Simulation summary

We ran r2SCAN+D4 on a F-for-N substitution (F_N) in beta-GaN (substituted fraction x = 1/16) and found that its ΔE_sub is 0.51 eV.

When Sr8ZnAg [Cmmm] is calculated with PET-OMat-S (machine-learned potential), the ΔHf is -0.08 eV atom⁻¹.

When O substituting for N (next to 6 Hf) in Hf3ZrCN2 [R3m] (1 in 8) is calculated with MS-PBEl, the DOS near EF (about ±0.4 eV) is 0.455 states/eV per atom.

When MnNi4Ge6 [I-42m] is calculated with DFT (LDA), the net magnetization is 0.34 Bohr magnetons per atom.

We ran MACE-MPA-0 (machine-learned potential) on Zr3PdHg4 [I4/mmm] (remark: doubtful: the cell and its end members may not have kept one structure) and found that its E_mix (ref. ZrHg and PdHg, both P4/mmm) is 33.28 meV atom⁻¹.

We ran DFT (r2SCAN) on a Ni-for-Co substitution (Ni_Co) in Hf2Ir2Co2InAl [P-4m2] (substituted fraction x = 1/8) and found that its ΔE_sub is -0.04 eV.

When Cu8Ge [I4/mmm] is calculated with PET-OMat-S (machine-learned potential), the polycrystalline shear modulus in the Voigt-Reuss-Hill approximation is 40.41 GPa, the Hill Young's modulus EH is 109.6 GPa, the elastic stiffness coefficient c11 is 199.5 GPa, the elastic stiffness coefficient c12 is 67.40 GPa, the elastic stiffness coefficient c13 is 113.8 GPa and the elastic stiffness coefficient c33 is 152.5 GPa.

When the (11-20) surface of RbGeSbBr6 [P312] (10.8 Å film) is calculated with PBEsol+D3(BJ), the electron affinity (EA) is 3.85 eV.

When the (100) surface of Ti3MoN2 [C2/m] (8.5 Å film) is calculated with PET-OMat-S (machine-learned potential), the E_surf is 1.60 J/m².

When SrSeO4 [Cmcm] is calculated with hybrid DFT (HSE06), the theoretical direct band gap is 6.417 eV.

When a S-for-N substitution (S_N) (site 4 of 4) in Ti5VN3 [Cmmm] (substituted fraction x = 1/12) is calculated with DFT (r2SCAN), the unit cell dimension a is 7.048 angstrom, the b is 20.73 angstrom, the length of lattice vector c is 3.037 angstrom, the average distance from the dopant site to its 6 nearest neighbors is 2.249 angstrom and the relative change in volume per atom is 3.114 %.

When a Bi-for-Sn substitution (Bi_Sn) in SnGaF5 [C2/c] (25% Bi substitution) is calculated with DFT-PBEsol (remark: doubtful: the cells may differ in a second way, such as a distortion that only some of them made, so their differences needn't come from the stated change), the unit cell dimension a is 8.593 angstrom, the b is 6.957 angstrom, the length of lattice vector c is 7.404 angstrom, the average distance from the dopant site to its 4 nearest neighbors is 2.294 angstrom and the relative change in volume per atom is -2.025 %.

We ran DFT (r2SCAN) on a (11-20)-oriented surface of Sc2PBi [R3m] (film thickness 5.6 Å) and found that its E_surf is 1.15 J/m².

When a (100)-oriented surface of CoPtNi2 [I-4m2] (film thickness 3.6 Å) is calculated with hybrid DFT (HSE06) (remark: doubtful: it includes the strain energy of another functional's geometry), the E_surf is 1.76 J/m².

We ran MS1 on a (110)-oriented surface of Fr2PdH6 [Fm-3m] (film thickness 9.6 Å) (remark: doubtful: it includes the strain energy of another functional's geometry) and found that its E_surf is 0.16 J/m².

When a neutral Po-on-Cu antisite (Po_Cu) in Ra2CuPoO6 [Fm-3m] (calculated in a cell of 40 atoms) is calculated with DFT (r2SCAN), the maximum host-atom displacement is 0.110 angstrom.